DFT results

1. CaTaTe3 (P6_3/mmc, No. 194), using the SrTaTe3 cell parameters: PBE calculated band gap 0.0 eV
2. YGa2N3 (Cm, No. 8): GLLB-SC calculated band gap 2.4 eV